Within DFT-LDA, RhPtAl<sub>2</sub> (P4/mmm) is found to have a density of states within about 0.2 eV of the Fermi level of 0.263 states/eV per atom and a mean Fermi velocity of 8.565 10⁵ m/s.
AgAuC<sub>2</sub>N<sub>2</sub>S<sub>2</sub> (Pmn2<sub>1</sub>) was studied in DFT (PBEsol), where its computed band gap equals 1.41 eV.